DFT results

PBEsol gives a FeSb$_{2}$(010) slab [Pnnm] (12.9 Å slab) (remark: doubtful) an average nearest-neighbour interatomic distance of 2.524 Å, a distance between the top and bottom atomic planes of the slab of 11.71 Å and a minimum atomic pair distance r$_{min}$ of 2.509 Å.